DFT results

orthorhombic Cu2CdGeS4(010) with a hexagonal NdGa2(10-11) overlayer by r2SCAN+rVV10 (remark: this method failed a lab check: work of separation) => work of separation (WoS) 1.14 J m⁻²
α-SrTa2O6(100) deposited on trigonal Si3N4(10-10) by r2SCAN+rVV10 with HSE06 band edges => valence band offset ΔEv (positive if lower in Si3N4) -2.11 eV, conduction band offset ΔEc (positive if lower in Si3N4) -3.45 eV
ThCuAs2 [P4/nmm], (111) surface by r²SCAN => work function φ 3.92 eV
β-(Al0.125Ga0.875)2O3–β-(In0.125Ga0.875)2O3 heterointerface grown on β-Al0.5In0.25Ga1.25O3(001) by a dielectric-dependent hybrid+SOC (remark: this method failed a lab check: barrier for holes) => valence band offset ΔEv (positive if lower in β-(In0.125Ga0.875)2O3) 0.0112 eV
cubic BaTe(100) with a rhombohedral NaInS2(10-14) overlayer by r2SCAN+rVV10 => work of separation (WoS) 0.406 J m⁻², shortest film–substrate distance 3.07 Å, dipole-induced potential shift at the interface 0.297 eV
face-centered cubic Ac(111) with an α-Ti2Se(010) overlayer by r2SCAN+rVV10 => work of separation (WoS) 2.03 J m⁻², shortest film–substrate distance 3.03 Å
defect chalcopyrite ZnAl2Se4(100) with a hexagonal SrPd5(10-10) overlayer by r2SCAN+rVV10 => shortest film–substrate distance 2.35 Å, dipole-induced potential shift at the interface -0.476 eV
FeGa4 [Im-3m] by r²SCAN => mean atomic volume 17.0 Å³ per atom